Simulation summary

crystal, symmetry, system, theory, remark, result, experiment
CrAg3Se4, #215, -, HISS, -, largest on-site spin moment 2.854 μB, -
Al4AsPSb2, P2/m, -, HSE, doubtful: it includes the strain energy of another functional's geometry, alloy formation enthalpy from the R-3m parent compounds Al2AsSb and Al2PSb 3.564 meV atom⁻¹, -
AgHg2AlSe4, I-42m, "(100) surface, 12.0 Å film", rMS-RPBEl, -, computed minimum vertical band gap 1.206 eV, -
Ti3WO8, #3, -, r²SCAN, -, magnetic moment per atom 0.2 μB/atom, -
LiAg3Br4, #121, "cadmium-for-lithium substitution, 1 in 4", r²SCAN, -, unit cell dimension a 6.177 Å; c-axis lattice parameter 12.39 Å; average of the 4 shortest interatomic distances from the doping site 2.767 Å; volume change per atom 2.438 %, -
ferroelectric LiTaO3, R3c, "Nb substituting for Li, 1 in 8", GGA-PBEsol, -, computed largest Eg near the Fermi energy 2.526 eV; computed HOMO-LUMO energy gap ΔEHL 0.292 eV, undoped LiTaO3 (R3c): band gap = 4.7 eV
AlB2-type magnesium diboride, -, "titanium-for-magnesium substitution, 1 in 8", LAK, -, "near-Fermi-level density of states (DOS, window half-width ≈ 0.4 eV) 0.220 states/eV per atom", -
Sc2BiSbSe6, Cm, -, r2SCAN+D3(BJ)-ATM, -, formation energy per atom -1.1 eV atom⁻¹, -
(1 1 0) Nb3IrPt2 surface, #123, 7.9 Å film, GGA-PBEsol, -, "near-Fermi-level density of states (DOS, window half-width ≈ 0.2 eV) 1.096 states/eV per atom", -
(0001) Al4HfZr2C6 surface, #166, 16.3 Å film, r2SCAN+SOC, -, "near-Fermi-level density of states (DOS, window half-width ≈ 0.2 eV) 0.157 states/eV per atom", -
HfSnSe2Te2, #164, "bismuth-for-hafnium substitution, 1 in 4", r2SCAN+rVV10, -, "near-Fermi-level density of states (DOS, window half-width ≈ 0.4 eV) 0.218 states/eV per atom", -
(10-11) La6Al7 surface, #166, 5.0 Å film, r2SCAN+rVV10, -, "near-Fermi-level density of states (DOS, window half-width ≈ 0.2 eV) 0.785 states/eV per atom", -
ordered Ga0.6Al0.4P, #5, -, HSE, -, computed largest Eg near the Fermi energy 2.287 eV; computed HOMO-LUMO energy gap ΔEHL 2.287 eV, -
Sr3MnN3, #176, -, GGA-PBEsol, -, magnetic moment per atom 0.2 μB/atom, -
ZrCu4Al8, #71, "neutral missing aluminum atom (14-fold site), 26-atom cell, from the pure elements", r²SCAN, -, ΔEf 0.7 eV, -
Ta6FeAl2, #189, -, SevenNet-l3i5 (machine-learned potential), -, formation energy per atom -0.2 eV atom⁻¹, -
Ta2CrS5Se, #8, "bismuth-for-selenium substitution, 1 in 4", PBEsol+DMFT, -, largest long-lived d-shell local moment in the paramagnetic state 2.545 μB; maximum instantaneous local moment of a d shell 2.964 μB, -
SrCaAl2O5, Cm, -, HSE, -, theoretical density 4.051 g/cm3; avg. NN distance rNN 1.945 Å; unit cell dimension a 7.622 Å; b 14.71 Å; c-axis lattice parameter 5.326 Å; conventional unit cell angle β 134.1 degrees, -
Ag2CdGeTe4, #82, "neutral missing silver atom (site 1 of 2), 32-atom cell, from the pure elements", MACE-MPA-0+D3(BJ) (machine-learned potential), -, ΔEf 0.2 eV, -
(0 1 0) La2NiSn4 surface, #38, 11.3 Å film, HSE, -, work function 3.7 eV, -
(10-10) Co3Pd surface, #194, 8.9 Å film, HISS, doubtful: it includes the strain energy of another functional's geometry, surface energy 0.8 J/m2, -
(0 0 1) Pt8Te surface, #139, 7.9 Å film, HSE, -, computed band gap 0.0 eV, -
Ir2SnPb, Amm2, -, GGA-PBEsol, -, volume per atom 20 Å^3/atom, -
(0 1 0) Pb5HgTe6 surface, #12, 20.3 Å film, DFT-LDA, -, E_vac − E_VBM 4.9 eV, -
PtCu3, #139, "lithium-for-copper substitution (site 2 of 2), 1 in 24", r²SCAN, -, "near-Fermi-level density of states (DOS, window half-width ≈ 0.4 eV) 0.340 states/eV per atom", -
Mg2CdZnSe4, #156, "neutral missing cadmium atom, 32-atom cell", r²SCAN, doubtful, total magnetization of the cell 0.305 μB; largest on-site spin moment 0.102 μB, -
Sr4Pd5Zn3, #187, "magnesium-for-zinc substitution (site 2 of 2), 1 in 9", r²SCAN, -, unit cell dimension a 4.429 Å; c-axis lattice parameter 16.95 Å; average of the 3 shortest interatomic distances from the doping site 2.616 Å; volume change per atom 0.922 %, -
In2Al3PAs4, #8, -, HSE12, -, computed band gap 2.1 eV, -
Cd4MgZnS6, #1, -, HSE, -, alloy formation enthalpy from the Cc parent compounds Cd2MgS3 and Cd2ZnS3 1.233 meV atom⁻¹, -
PdPt3Ni6, #6, -, r²SCAN, -, "near-Fermi-level density of states (DOS, window half-width ≈ 0.4 eV) 0.879 states/eV per atom; spin polarization near the Fermi level -57.49 %; largest on-site spin moment 0.994 μB; alloy formation enthalpy from the Pm parent compounds Pt2Ni3 and Pd2Ni3 -15.27 meV atom⁻¹", -
CdAs2, P41212, "(001) surface, 5.1 Å film", r²SCAN, -, E_vac − E_VBM 4.8 eV, -
HfTa2Nb3N6, P-6m2, -, GGA-PBEsol, -, "near-Fermi-level density of states (DOS, window half-width ≈ 0.4 eV) 0.226 states/eV per atom", -